Simulation summary

The reaction HfCp(OMe)3 → C8H13HfO3* + H* (by C-H scission, on the surface's metal atoms; HfCp(OMe)3 = (cyclopentadienyl)trimethoxohafnium) on bare cubic TaN(100), distorted (1.54 nm² cell) was studied in r²SCAN+rVV10 (remark: a structure isn't fully relaxed; the ideal slab's distortion is peculiar to this cell), where its Bader partial charge on the reacting Ta atom in the transition-state structure equals 1.78 e, its Bader partial charge on the reacting C atom in the transition-state structure equals -0.53 e and its Bader partial charge on the reacting H atom in the transition-state structure equals -0.16 e.